DFT results

Compound, Symmetry, System, Theory, Remark, Result
Fe2CoPd intermetallic, #123, -, DFT-PBE, -, "near-Fermi-level density of states (DOS, window half-width ≈ 0.2 eV) 0.690 states/eV per atom; mean magnitude of the group velocity on the Fermi surface 3.477 10⁵ m/s; spin polarization near EF -58.29 %; maximum local spin moment 2.887 μB"
SnGeO2S2, #65, at 4 gigapascals, r2SCAN+rVV10, doubtful, "near-Fermi-level density of states (DOS, window half-width ≈ 0.2 eV) 0.066 states/eV per atom"
niobium vanadium nitride NbVN2, #25, (001)-plane biaxial strain: +1.5%, DFT-r2SCAN, -, "near-Fermi-level density of states (DOS, window half-width ≈ 0.2 eV) 0.099 states/eV per atom; strain energy per atom 9.875 meV atom⁻¹; mean in-plane normal stress in the tension-positive convention 10.66 GPa"
MnFe2 intermetallic, #65, (001)-plane biaxial strain: +1%, DFT (LDA), -, "near-Fermi-level density of states (DOS, window half-width ≈ 0.2 eV) 1.352 states/eV per atom; spin polarization near EF 47.20 %; maximum local spin moment 2.197 μB"
NbTi3Si2Ge2, #47, -, LDA (VWN), -, "near-Fermi-level density of states (DOS, window half-width ≈ 0.2 eV) 0.628 states/eV per atom"
Rh5Ni, P-6m2, -, DFT-PBE, -, "near-Fermi-level density of states (DOS, window half-width ≈ 0.2 eV) 1.900 states/eV per atom"
scandium niobium sulfide ScNbS4, #10, -, DFT-r2SCAN, -, "near-Fermi-level density of states (DOS, window half-width ≈ 0.2 eV) 0.089 states/eV per atom"
hafnium titanium vanadium nitride HfTiVN3, #156, (10-10)-plane biaxial strain: +1.6%, MS2, -, "near-Fermi-level density of states (DOS, window half-width ≈ 0.2 eV) 0.494 states/eV per atom"